single Sb adatom on freestanding graphene with a divacancy passivated by 4 H atoms, one per edge atom; r2SCAN+rVV10 (remark: not checked against measurements); energy barrier for passing through the monolayer from the landing site: 2.76 eV
the gas-phase dissociation Al(nPr)Cl → AlCl + nPr; PBE0-D3(BJ)//ωB97X-D3(BJ) (remark: not checked against measurements); BDE at 0 K: 1.37 eV